Calculated properties

Ga5Ni2La [Immm, #71] / DFT (PBEsol) / polycrystalline transverse sound velocity 2.677 km/s / elastic Debye temperature θD 348.5 K
SnV7 [I4/mmm, #139], (100)-oriented surface, 4.3 Å film / DFT (PBEsol) / density of electronic states g(E) within roughly 0.2 eV on either side of the Fermi level 1.138 states/eV per atom
TaScO4 [P2/m, #10], two-dimensional crystal, 2 layers / rVV10 / E_vac − E_VBM 8.09 eV
B20 AlPt [P2_13, #198], substitutional Si on the Al site, 1 in 16 / DFT (PBEsol) / substitutional energy 0.72 eV
Co3Fe2 [I4/mmm, #139], neutral Co on the Fe site, 25-atom cell / DFT (r2SCAN) / density of electronic states g(E) within roughly 0.4 eV on either side of the Fermi level 0.542 states/eV per atom / spin polarization near the Fermi level -51.07 % / total spin magnetic moment of the cell 54.78 Bohr magnetons / max. atomic spin moment ms 2.916 Bohr magnetons
Ni2Co7 [P-31m, #162], (10-11)-oriented surface, 9.4 Å film / DFT (PBEsol) / surface energy σ 2.98 J/m^2
ordered Hg0.2Zn0.8S0.6Te0.4 [Cm, #8], (010)-oriented surface, 6.1 Å film / hybrid DFT (HSE06) / calculated Eg (direct) 2.589 eV
chalcopyrite GaAgSe2, substitutional Cu on the Ag site, 1 in 10 / GW (G₀W₀@r2SCAN) / calculated largest gap near EF 0.983 eV / calculated electronic gap between occupied and empty levels 0.983 eV [lab value: undoped GaAgSe2 (I-42d): band gap 1.8 eV]